First-principles data

HSE06 run on Y₂PdCu₃Ga₄ (space group P4̄m2) finished: average volume per atom = 17.4 Å3/atom
PET-MAD-S 1.6 (machine-learned potential) run on ordered In₁.₅Al₀.₅NP (space group Cm) finished: average volume per atom = 18.7 Å3/atom
rVV10+U run on Cu₂MoTe₄ (space group I4̄2m) finished: average volume per atom = 28.8 Å3/atom
PBEsol run on Ag₂BiSbO₄ (space group C2) (remark: doubtful: two programs disagree under PBEsol) finished: average volume per atom = 17.6 Å3/atom